Computed values

GGA-PBEsol predicts that Hf-alloyed SrTiO$_3$ perovskite with 4 Hf on the Ti sublattice per 8 formula units (one quasi-random cell, stress-free, space group Cc, pseudocubic axes a ≤ b ≤ c) (remark: not checked against measurements; the cell is polar, so this may be a frozen ferroelectric's response; omits the quantum motion that keeps real SrTiO3 non-polar; includes local shifts around the defects) has an ionic polarisation (point-charge model, formal valences) of 11.9 μC/cm2.
DFT-LDA predicts that Hf-alloyed SrTiO$_3$ perovskite with 1 Hf on the Ti sublattice per 4 formula units ((111) film at -2% biaxial strain, space group P1, pseudocubic axes a ≤ b ≤ c) (remark: not checked against measurements; for one orientation of the dopants; the cell is polar, so this may be a frozen ferroelectric's response; omits the quantum motion that keeps real SrTiO3 non-polar; includes local shifts around the defects) has an ionic polarisation (point-charge model, formal valences) of 5.0 μC/cm2.
r2SCAN+rVV10 gives Sr$_4$Ti$_3$O$_{10}$ (Ruddlesden-Popper) ((001) film at +1% biaxial strain, space group Fmm2, the ideal Ruddlesden-Popper cell's axes a ≤ b) (remark: not checked against measurements; functionals disagree on whether it's polar; the cell is polar, so this may be a frozen ferroelectric's response) an ionic polarisation (point-charge model, formal valences) of 7.4 μC/cm2.
GGA-PBEsol predicts that a (111) SrTiO$_3$/CaHfO$_3$ perovskite SL (3 and 1 cation planes in turn, stress-free, space group R3, pseudocubic axes a ≤ b ≤ c) (remark: not checked against measurements; the cell is polar, so this may be a frozen ferroelectric's response; omits the quantum motion that keeps real SrTiO3 non-polar) has an ionic polarisation (point-charge model, formal valences) of 21.1 μC/cm2.
DFT-LDA predicts that Mg-doped anatase TiO$_2$ (1 Mg substituting for Ti and 1 interstitial Mg per 8 formula units) (lowest arrangement found, stress-free, space group P1, the ideal anatase cell's axes a ≤ b) (remark: not checked against measurements; the cell is polar, so this may be a frozen ferroelectric's response; includes local shifts around the defects) has an ionic polarisation (point-charge model, formal valences) of 8.9 μC/cm2.
GGA-PBEsol gives layered perovskite Sr$_3$Ti$_2$O$_7$ (Ruddlesden-Popper type) with Zr occupying 1 of the Ti sites in every 2 formula units (stress-free, space group C2, the ideal Ruddlesden-Popper cell's axes a ≤ b) (remark: not checked against measurements; the cell is polar, so this may be a frozen ferroelectric's response; its symmetry isn't settled; includes local shifts around the defects) an ionic polarisation (point-charge model, formal valences) of 1.7 μC/cm2.
GGA-PBEsol predicts that TiO$_2$ (anatase, 16 f.u.) with Ti partially replaced by 1 Be and 2 Ta (lowest arrangement found, stress-free, space group P1, the ideal anatase cell's axes a ≤ b) (remark: not checked against measurements; the cell is polar, so this may be a frozen ferroelectric's response; includes local shifts around the defects) has an ionic polarisation (point-charge model, formal valences) of 6.0 μC/cm2.
r2SCAN+rVV10 predicts that rutile TiO2 with 1 C for Ti in 8 formula units (stress-free, space group Cm, the ideal rutile cell's axes a ≤ b) (remark: not checked against measurements; the cell is polar, so this may be a frozen ferroelectric's response; undoped rutile TiO2 comes out much too soft; includes local shifts around the defects) has an ionic polarisation (point-charge model, formal valences) of 33.8 μC/cm2.